{"compound": "ZB gallium(III) arsenide", "system": "iridium interstitial defect, charge +2, spin 1/2, about Cs symmetry, nucleus: As with 1 Ir at 2.44 Å and 3 Ga at 2.48 Å, 2.44 Å from the atom with the most spin", "method": "PBEsol on HSE06 geometries", "⁷⁵As NQCC [MHz]": 18.5, "Voronoi spin population of the atom [electrons]": 0.118}
{"compound": "short-circuited Ru(0001)/wurtzite Al0.67Sc0.33N(0001)/Ru(0001) capacitor", "system": "8 cation planes thick, ordered alloy with zigzag chains of the rarer cation, hcp Ru strained to fit the film, abrupt single-domain model, with 1/3 N added for each outermost cation at its top interface, polarized away from the top interface", "method": "PBEsol on r2SCAN+rVV10 geometries", "remark": "not checked against measurements", "out-of-plane electric field E_film (negative if opposed to the polarization P) [MV/cm]": -1.4}
{"compound": "diffusion of the O self-interstitial along the (110) twin boundary in monoclinic HfO2", "system": "charge -2", "method": "DD-PBE0", "remark": "the same calculation in r2SCAN missed its lab check; no finite-size charge correction", "migration barrier along [001] [eV]": 0.50, "migration energy in the plane, orthogonal to [001] [eV]": 0.90, "lowest-direction migration energy relative to bulk [eV]": 0.26}
{"compound": "F-terminated bixbyite In2O3(111) (3.4 F nm⁻²)", "system": "ligand transfer F* + Hacac → acac* + HF, which hands acac to a top In atom (originally bonded to 3 O and 3 F), A = 1.78 nm² per surface cell", "method": "ωB97M-V//r2SCAN+rVV10", "remark": "not checked against measurements; the ligand ends on another atom", "ΔE_rxn (separated reactants → separated products) [eV]": -0.36}
{"compound": "NH2 adsorbed on α-cristobalite SiO2(101) with 4.9 Si-H per nm²", "system": "coverage 0.61 per nm², intact", "method": "r2SCAN+rVV10", "remark": "at best metastable, as a reacted form is lower in r2SCAN+rVV10", "net QTAIM charge of the adsorbate [e]": 0.00, "vacuum level shift upon adsorption [eV]": 0.12, "unsigned net spin moment of the adsorbate by Hirshfeld population analysis [μB]": 0.97}
{"compound": "amorphous 1:1:4 indium-gallium-zinc oxide", "system": "O atom (bonded to 1 In, 1 Ga and 1 Zn; 2.79 Å from the defect) at interstitial H (charge -1; as a hydroxyl; nearest metals Ga at 2.5 Å, Zn at 2.6 Å, Zn at 2.6 Å, Zn at 2.9 Å and Ga at 2.9 Å)", "method": "r²SCAN", "remark": "not checked against measurements; a learned potential made the glass; it may ionize in a larger cell; metals trap two of the electrons, and in HSE06 such forms are almost never as stable as charge +1; without the cell's charged background, about 0.2 eV higher per unit of positive charge; with the core hole its sign may differ", "O 1s binding energy shift in the initial-state approximation, relative to the O mean in the pristine film [eV]": -0.64, "O 1s BE shift (initial state only, same atom, defective minus pristine) [eV]": -0.42}
{"compound": "the reaction H2O* → OH* + H* on Mo(110) precovered with 1.7 PhEt per nm²", "system": "1.75 nm² cell, PhEt: ethylbenzene", "method": "r2SCAN+rVV10//rev-vdW-DF2", "remark": "not checked against measurements; the search may have missed a lower arrangement of the layer", "energy of reaction with all species adsorbed separately [eV]": -1.52}
{"compound": "V_O + S near the interface of amorphous Al2O3 on beta-Ga2O3(-201)", "system": "1.1 Å into the a-Al2O3 from interface 1", "method": "TASK", "remark": "one site in one model; one charge is only metastable; the glass itself may hold the carrier; the passivant doesn't stay bonded at the defect; includes a wider rearrangement of the stack; the same calculation in HSE06 missed its lab check", "ε(+5/+4) above the β-Ga2O3 valence band maximum [eV]": 0.22}
{"compound": "an extra O atom in amorphous Mo36Si18N46", "system": "mean over cells", "method": "r²SCAN", "remark": "not checked against measurements; a most stable site has a host atom moved to another place, and a lower one may have been missed; a learned potential made the glass", "zero-point correction to the solution energy at the most stable site (from triplet O2 gas) [eV]": 0.05}
{"compound": "Si(100)-(2×1):F with one F per dimer atom", "system": "etch step Cl2(g) → Cl (on a further Si and a further Si) + Cl (on the site's own Si), with the surface's Si-Si parted (the first reaction of Cl2 near the Si-Si back bond of (*Si)2SiF2; once the site has reacted with 1 F2), 1.18 nm² slab model", "method": "r2SCAN+rVV10", "remark": "its k-points omit Γ, so the gap may be too wide", "position of the slab's highest filled level prior to reaction, with the vacuum level set to zero [eV]": -6.76, "vacuum-aligned LUMO level of the starting slab [eV]": -5.31}
{"compound": "cubic indium(III) phosphide", "space_group": "#216", "system": "oxygen incorporated on the phosphorus sublattice paired with oxygen incorporated on the phosphorus sublattice, charge +1, spin 1/2, about Cs symmetry, nucleus: In with 1 O at 2.43 Å and 2 P at 2.62 Å, with the most spin", "method": "PBEsol on HSE06 geometries", "remark": "this charge is never the stable one; the isotropic part lacks core polarization", "indium-115 isotropic HFC constant [MHz]": 3371, "anisotropic ¹¹⁵In hyperfine interaction constant b (A∥ = a + 2b) [MHz]": 64.1}
{"compound": "rutile germanium oxide", "system": "oxygen vacancy paired with silicon incorporated on the germanium sublattice, charge 0, C2v symmetry, atom: the defect's Si, with 5 O as neighbours", "method": "r²SCAN", "on-site IFC along the stiffest principal axis (rest of the lattice fixed) [eV/Å²]": 34.8, "second-largest eigenvalue of the single-atom Hessian (all other atoms frozen) [eV/Å²]": 30.2, "on-site force constant along the softest direction (all other atoms fixed) [eV/Å²]": 25.7}
{"compound": "gas-phase reaction FeCp2 + H2O → FeCp(OH) + CpH", "method": "transition-state theory on CCSD(T)//PBE0-D3(BJ)", "remark": "not checked against measurements; a large T1 diagnostic; the products need a change of spin; the barrier from the reactants' complex may be much higher", "log10 k_eff (s⁻¹) per molecule at 100 Pa co-reactant pressure and 200 °C": -24.3}
{"compound": "Ge at the Σ3 (112)[1-10] symmetric tilt grain boundary in fcc Cu", "system": "one solute atom per 0.63 nm²", "method": "r²SCAN", "remark": "this method missed its lab check", "segregation energy at the most stable site, relative to a substitutional site in bulk Cu (negative = favorable segregation) [eV]": -0.11}
{"compound": "ZrF3-NH2 + HF2⁻ reaction in water (Zr–N cleavage, cluster model of an oxidized Zr nitride surface)", "system": "microsolvated by 3 extra waters, 1 mol/L etchant, metal binds the entering ligand first", "method": "r2SCAN-D4/SMD//B3LYP-D4", "remark": "this method missed its lab check; the metal has fewer neighbors than in many solids, so may react far more easily than its film; the metal may hold too few waters; ωB97M-V's barriers on metals are below measured ones", "activation free energy at 25 °C (largest rise from the reactants or any earlier minimum) [kJ/mol]": 40.4, "log₁₀(k_TST/s⁻¹) per bond (25 °C, [etchant] = 1 M)": 5.7}
{"compound": "amorphous indium-zinc oxide (5:1 In:Zn)", "system": "In atom (bonded to 5 O; to 6 O without the defect; 2.40 Å from the defect) at an O vacancy (charge 0; the missing O was bonded to 3 In and 1 Zn; nearest metals In at 2.1 Å, Zn at 2.1 Å, In at 2.1 Å, In at 2.4 Å and In at 3.8 Å)", "method": "LAK on r2SCAN geometries", "remark": "such values missed their lab check, which had only other elements; a learned potential made the glass; it may ionize in a larger cell", "C_Q(¹¹⁵In) [MHz]": 231}
{"compound": "reaction HfCpNCl2* + H* → HfCpNCl* + HCl* on Hf/N-terminated HfN(100)", "method": "harmonic transition-state theory on RPBE//rev-vdW-DF2", "remark": "freeing the products takes more than this barrier; only an estimate, as no saddle converged; a reactant or product has no intact minimum", "log10 of the forward rate coefficient in s⁻¹ per surface site at 200 °C, for unit coverages of the reactants": -8.5, "log10 of the forward rate coefficient in s⁻¹ per surface site at 300 °C, for unit coverages of the reactants": -4.9, "log10 of the forward rate coefficient in s⁻¹ per surface site at 400 °C, for unit coverages of the reactants": -2.3}
{"compound": "a-HfO2-coated a-In3GaZn2O8", "system": "Hf atom (bonded to 6 O at 1.95 to 2.42 Å; 2.2 Å from the defect's centre; 5.0 Å into the amorphous HfO2 from the other interface) at an O vacancy (charge +2; 5.5 Å into the amorphous HfO2 from the interface) in a stack", "method": "HSE06 ΔSCF", "remark": "atoms' shifts narrowly missed their lab check; one small model of the interface; includes a wider rearrangement of the stack; atoms move off their sites; the frozen core made Hf's shifts 21% too large in test molecules", "Hf 4f binding energy shift relative to the average inside the defect-free amorphous HfO2 [eV]": 0.19}
{"compound": "thermal Co ALD on Co(0001) (CoCl2/purge/AlH3(N(CH3)3)/purge)", "system": "doses: 10 Pa for 2 s then 100 Pa for 10 s, with 5 s purges", "method": "a mean-field microkinetic model on RPBE//rev-vdW-DF2 (worse than guessing on published processes)", "remark": "this model missed its lab check; growth may be false or begin too cold, as the functionals may put it too far downhill; some by-products' volatility is assumed; saturation is unsure, as dense layers rebuild the surface; unlimited, CVD-like growth from an endless supply of gas, off the film's composition; the co-reactant alone keeps depositing its own metal", "net Co loading per cycle at T = 200 °C [atoms/nm²]": 42, "net Co loading per cycle at T = 300 °C [atoms/nm²]": 43, "net Co loading per cycle at T = 400 °C [atoms/nm²]": 42}
{"compound": "m-phase Hf0.5Zr0.5O2 (P21/c), Sr dopant at 3.12% of cation sites, O vacancies at 1.56% (charge-compensating) and 3.12% (uncompensated) of O sites", "system": "cell and ions relaxed to zero stress, single Zr16Hf15SrO61 SQS cell", "method": "r2SCAN+rVV10", "average QTAIM atomic charge of Sr [e]": 1.52, "average QTAIM atomic charge of Hf [e]": 2.66, "average QTAIM atomic charge of Zr [e]": 2.58, "average QTAIM atomic charge of O [e]": -1.36}
{"compound": "CdMg3Te4", "space_group": "#215", "system": "titanium interstitial defect, atomically ordered alloy, each species in equilibrium with its pure elemental phase", "method": "HSE06", "remark": "a lower state may be missing; a hybrid suits this metal reservoir poorly; not checked against measurements", "defect formation enthalpy with the Fermi energy at midgap [eV]": 0.85, "thermodynamically stable charge state at E_F = E_VBM + E_g/2 [e]": 2, "charge-state +3 formation energy (E_F at the VB maximum) [eV]": -1.95, "charge-state +2 formation energy (E_F at the VB maximum) [eV]": -1.90, "charge-state +1 formation energy (E_F at the VB maximum) [eV]": -0.48}
{"compound": "Ag(111) + 3.5 Br/nm² (adsorbed on the bare surface)", "system": "removal of one surface atom as Ag(g), A = 0.86 nm² per surface cell", "method": "RPBE//r2SCAN+rVV10", "remark": "not checked against measurements; an upper bound", "lowest removal energy found among the sites, with any ligands supplied by the surface [eV]": 2.24}
{"compound": "hexagonal La2O3", "space_group": "P-3m1", "system": "vanadium (V, which isn't a vacancy) on La's site, net spin 3 μB at charge -1 and 4 μB at charge -2, in a metastable form at charge -1", "method": "HSE06", "remark": "it has rearranged away from the named sites; the host also self-traps holes; such values missed their lab check", "photoluminescence linewidth at 0 K for recombination of a valence-band hole with the defect in charge state -2 [eV]": 0.50}
{"compound": "TiB2 (titanium diboride)", "space_group": "#191", "system": "indium incorporated on the boron sublattice", "method": "r²SCAN", "remark": "not checked against measurements; may not be converged with the cell's size", "dissolution energy of In with elemental bulk In and B as reference states [eV]": 8.73}
{"compound": "Al3Cu2", "space_group": "#164", "system": "random substitution of aluminum by copper, 10% of Al sites, equivalent to 6.0 per 100 total lattice sites", "method": "PBEsol", "theoretical density [g/cm³]": 5.10, "volume change relative to the perfect crystal with the same number of lattice sites (uncertainty at least 0.5 percentage points) [%]": -1.9}
{"compound": "t-phase HfO2 (space group P42/nmc) with 6.25 cation% La and 6.25 cation% P", "system": "cell and ions relaxed to zero stress, single Hf28La2P2O64 SQS cell", "method": "LDA", "remark": "the same calculation in r2SCAN+rVV10 missed its lab check; the polar phase is strongly distorted; the tetragonal cell is distorted, and is tetragonal only on average", "energy above the polar orthorhombic phase (Pca2_1) [meV per formula unit]": -91.8}
{"compound": "amorphous In-Ga-Zn oxide (In:Ga:Zn = 5:1:6)", "system": "O vacancy holding one H (charge 0; as H on metal; the missing O was bonded to 1 In, 1 Ga and 1 Zn; nearest metals Zn at 1.7 Å, Ga at 1.8 Å, In at 2.3 Å, Zn at 3.4 Å and Zn at 3.5 Å)", "method": "HSE06 on r2SCAN geometries", "remark": "not checked against measurements; a learned potential made the glass; it may ionize in a larger cell; this form is never the stable one in HSE06", "RMS field spread σ_B of the whole In, Ga and H EPR hyperfine pattern about its center of gravity [mT]": 74.0, "RMS field spread σ_B of the whole In, Ga and H EPR hyperfine pattern about its center of gravity (largest single-nucleus contribution excluded) [mT]": 11.4, "fractional spin participation ratio in a supercell of approximately 160 atoms": 0.038}
{"compound": "SH-treated Ga dangling bond (N3 back-bonded) near the SiO2/GaN interface on the polar faces", "system": "d = 0.7 Å into GaN, interface 1: Ga-polar GaN(0001)/SiO2", "method": "HSE06", "remark": "one site in one model; a lower structure may be missing; the passivant also bonds to other atoms; a nearby site is lower; a lower state of another sort isn't counted; its depth differs with its charge; this method missed its lab check", "+2/0 trap level above the GaN valence band edge [eV]": 1.08}
{"compound": "splitting of chemisorbed Al(CH2CHCH2)Cl into adsorbed Al(CH2CHCH2) and a chlorine adatom on Al-terminated NiAl(100)", "method": "rev-vdW-DF2", "aluminum-chlorine distance in the activated complex (bond being broken) [angstrom]": 3.11, "absolute value of the transition-state imaginary frequency, frozen slab [cm^-1]": 76, "q_Bader(ads) at the TS [e]": -1.89, "zero-point energy contribution to the forward activation barrier [eV]": -0.01}
{"compound": "clean, 2×1-reconstructed (001) face of germanium", "system": "band of the Ge-H stretch of GeH bonded to three Ge (one mode per cell) at the reacting site after the step GeH4(g) → GeH3* + H* (at the two atoms of one dimer (bare Ge and bare Ge)), A_cell = 2.6 nm²", "method": "PBEsol", "remark": "not checked against measurements; the product may have lower forms; rough, from few k-points", "total in-plane IR intensity per cell (both components added) [km/mol]": 15}
{"compound": "Er-doped polar orthorhombic Hf0.5Zr0.5O2 (Pca2₁) with Er on 6.25% of cation sites and charge-compensating vacancies on 1.56% of O sites", "system": "(111) film, +2% biaxial strain, Hf15Zr15Er2O63 SQS cell, homogeneous polarization switching via Pbcm with O crossing the cation planes", "method": "PBEsol", "remark": "not checked against measurements", "polarization reversal barrier [meV per formula unit]": 160.8, "total energy change on polarization reversal with the dopant configuration frozen [meV per formula unit]": -3.4, "spontaneous polarization P_s (half the switched charge along c) [μC/cm²]": 69.6}
{"compound": "amorphous In-Ga-Zn oxide (In:Ga:Zn = 1:2:1)", "system": "O atom (bonded to 2 In and 2 Zn; 3.08 Å from the defect) at an O vacancy (charge +2; the missing O was bonded to 1 In, 1 Ga and 1 Zn; nearest metals Ga at 1.9 Å, Zn at 2.1 Å, In at 3.0 Å, In at 3.1 Å and In at 3.4 Å)", "method": "r²SCAN", "remark": "such values missed their lab check; a learned potential made the glass; the structure isn't a minimum in HSE06; includes a lasting rearrangement of the glass; the sign means little, as η is near 1", "C_Q(¹⁷O) [MHz]": -1.57, "η (EFG)": 0.97}